First-principles data

Q: What does a learned potential give for Ge14As18Sb6Se62 glass (at.%)?
A: The density is 4.258 g/cm³, the number density is 32.08 atoms/nm³ and the mean coordination is 2.545.

Q: What does a learned potential give for amorphous As15Si14Te58.2Se12.8?
A: The density is 4.784 g/cm³, the number density is 28.94 atoms/nm³ and the mean coordination is 2.516.

Task: estimate the r2SCAN+rVV10 result for Ge23Te39Se38 glass (at.%) (remark: a learned potential made the glass).
Answer: density 4.805 g/cm³, Young's modulus 16.8 GPa, mean coordination 2.50, mean bond length 2.524 Å and formation energy -0.0643 eV/atom

Q: What does a learned potential give for amorphous Si88La12 oxide?
A: The density is 2.666 g/cm³, the number density is 65.24 atoms/nm³ and the mean coordination of the cations is 4.27.

Q: What does a learned potential give for Ge33Te67 glass (at.%)?
A: The density is 5.317 g/cm³, the number density is 29.25 atoms/nm³ and the mean coordination is 2.789.

Q: What does r2SCAN+rVV10 give for amorphous Si-Mg-La-O-N (cation ratio Si:Mg:La = 53:39:8, N/(N+O) = 0.15) (remark: a learned potential made the glass)?
A: The density is 3.214 g/cm³, the Young's modulus is 103 GPa, the mean coordination of the cations is 4.53, the mean bond length is 1.913 Å and the formation energy is -2.76 eV/atom.

Q: What does r2SCAN+rVV10 give for GeO2–TeO2 glass (10 mol% GeO2, 90 mol% TeO2) (remark: a learned potential made the glass)?
A: The density is 5.546 g/cm³, the Young's modulus is 47.4 GPa, the mean coordination of the cations is 4.16, the mean bond length is 1.948 Å and the formation energy is -1.14 eV/atom.

Task: estimate the r2SCAN+rVV10 result for Si0.89Al0.11O0.97N0.65 glass (remark: a learned potential made the glass).
Answer: density 2.684 g/cm³, Young's modulus 145 GPa, mean coordination of the cations 4.01, mean bond length 1.696 Å and formation energy -2.12 eV/atom

Q: What does a learned potential give for As41Te8.3S50.7 glass (at.%)?
A: The density is 3.389 g/cm³, the number density is 35.49 atoms/nm³ and the mean coordination is 2.423.

Q: What does r2SCAN+rVV10 give for (Al2O3)0.287(Sc2O3)0.264(HfO2)0.45 glass (remark: a learned potential made the glass)?
A: The density is 5.543 g/cm³, the Young's modulus is 143 GPa, the mean coordination of the cations is 5.57, the mean bond length is 2.016 Å and the formation energy is -3.57 eV/atom.

Q: What does DFT (r2SCAN) give for Co83B7P10 glass (at.%) (remark: a learned potential made the glass)?
A: The density is 8.316 g/cm³, the mean coordination is 12.2, the mean bond length is 2.461 Å and the formation energy is -0.0118 eV/atom.

Q: What does r2SCAN+rVV10 give for Ge32As29Se39 glass (at.%) (remark: a learned potential made the glass)?
A: The density is 4.679 g/cm³, the Young's modulus is 29.3 GPa, the mean coordination is 2.95, the mean bond length is 2.447 Å and the formation energy is -0.0716 eV/atom.

Task: estimate the r2SCAN+rVV10 result for amorphous Sn76Ga24 oxide (remark: a learned potential made the glass).
Answer: density 6.347 g/cm³, Young's modulus 134 GPa, mean coordination of the cations 5.65, mean bond length 2.035 Å and formation energy -1.79 eV/atom

Q: What does r2SCAN+rVV10 give for Ge22Te55Se23 glass (at.%) (remark: a learned potential made the glass)?
A: The density is 5.116 g/cm³, the Young's modulus is 17.8 GPa, the mean coordination is 2.50, the mean bond length is 2.597 Å and the formation energy is -0.0112 eV/atom.

Q: What does r2SCAN+rVV10 give for (HfO2)0.621(Ta2O5)0.228(Al2O3)0.152 glass (remark: a learned potential made the glass)?
A: The density is 7.837 g/cm³, the Young's modulus is 122 GPa, the mean coordination of the cations is 5.82, the mean bond length is 2.013 Å and the formation energy is -3.37 eV/atom.

Q: What does a learned potential give for SiO2–La2O3 glass (94.7 mol% SiO2, 5.3 mol% La2O3)?
A: The density is 2.578 g/cm³, the number density is 65.07 atoms/nm³ and the mean coordination of the cations is 4.227.

Task: estimate the r2SCAN+rVV10 result for amorphous La51Al34Zr15 oxynitride with 16% N (remark: a learned potential made the glass).
Answer: density 5.254 g/cm³, Young's modulus 97.9 GPa, mean coordination of the cations 5.63, mean bond length 2.270 Å and formation energy -3.20 eV/atom

Q: What does a learned potential give for amorphous Ge40Se60?
A: The density is 4.378 g/cm³, the number density is 34.49 atoms/nm³ and the mean coordination is 2.802.

Q: What does a learned potential give for Si0.7Al0.24La0.06O1.44N0.27 glass?
A: The density is 2.800 g/cm³, the number density is 74.55 atoms/nm³ and the mean coordination of the cations is 4.216.

Task: estimate the a learned potential result for Si0.39Al0.3Y0.19Ta0.12O1.32N0.33 glass.
Answer: density 3.991 g/cm³, number density 76.35 atoms/nm³ and mean coordination of the cations 4.716

Q: What does r2SCAN+rVV10 give for amorphous In67Zn33 oxide (remark: a learned potential made the glass)?
A: The density is 6.498 g/cm³, the Young's modulus is 99.8 GPa, the mean coordination of the cations is 5.07, the mean bond length is 2.112 Å and the formation energy is -1.70 eV/atom.

Task: estimate the DFT (r2SCAN) result for amorphous Co57P16Nb15B12 (remark: a learned potential made the glass).
Answer: density 7.939 g/cm³, mean coordination 11.6, mean bond length 2.492 Å and formation energy -0.212 eV/atom

Q: What does r2SCAN+rVV10 give for Ge38Te29S33 glass (at.%) (remark: a learned potential made the glass)?
A: The density is 4.246 g/cm³, the Young's modulus is 22.8 GPa, the mean coordination is 2.77, the mean bond length is 2.449 Å and the formation energy is -0.109 eV/atom.

Q: What does r2SCAN+rVV10 give for Ge20Te68Se12 glass (at.%) (remark: a learned potential made the glass)?
A: The density is 5.302 g/cm³, the Young's modulus is 19.2 GPa, the mean coordination is 2.50, the mean bond length is 2.657 Å and the formation energy is 0.0348 eV/atom.

Q: What does r2SCAN+rVV10 give for In2O3–Ga2O3–ZnO glass (48.2 mol% In2O3, 33.6 mol% Ga2O3, 18.2 mol% ZnO) (remark: a learned potential made the glass)?
A: The density is 6.205 g/cm³, the Young's modulus is 106 GPa, the mean coordination of the cations is 5.06, the mean bond length is 2.052 Å and the formation energy is -1.84 eV/atom.

Q: What does a learned potential give for Ge31Si15Sb14Se20.4S19.6 glass (at.%)?
A: The density is 3.871 g/cm³, the number density is 35.23 atoms/nm³ and the mean coordination is 3.107.

Task: estimate the r2SCAN+rVV10 result for Si0.31Al0.29B0.29La0.11O0.69N0.64 glass (remark: a learned potential made the glass).
Answer: density 3.278 g/cm³, Young's modulus 122 GPa, mean coordination of the cations 4.07, mean bond length 1.849 Å and formation energy -2.09 eV/atom

Task: estimate the r2SCAN+rVV10 result for As9Sb49Se42 glass (at.%) (remark: a learned potential made the glass).
Answer: density 5.390 g/cm³, Young's modulus 21.4 GPa, mean coordination 2.70, mean bond length 2.696 Å and formation energy -0.0764 eV/atom

Task: estimate the r2SCAN+rVV10 result for Ga12Si25Te42Se21 glass (at.%) (remark: a learned potential made the glass).
Answer: density 4.314 g/cm³, Young's modulus 20.2 GPa, mean coordination 2.85, mean bond length 2.491 Å and formation energy -0.185 eV/atom

Task: estimate the r2SCAN+rVV10 result for Ge30Te15Se55 glass (at.%) (remark: a learned potential made the glass).
Answer: density 4.400 g/cm³, Young's modulus 15.0 GPa, mean coordination 2.61, mean bond length 2.435 Å and formation energy -0.142 eV/atom

Task: estimate the r2SCAN+rVV10 result for (HfO2)0.503(SiO2)0.38(Al2O3)0.061(Y2O3)0.056 glass (remark: a learned potential made the glass).
Answer: density 6.009 g/cm³, Young's modulus 110 GPa, mean coordination of the cations 5.28, mean bond length 1.977 Å and formation energy -3.41 eV/atom

Task: estimate the r2SCAN+rVV10 result for Si0.86Al0.14O0.87N0.71 glass (remark: a learned potential made the glass).
Answer: density 2.667 g/cm³, Young's modulus 150 GPa, mean coordination of the cations 4.02, mean bond length 1.707 Å and formation energy -2.02 eV/atom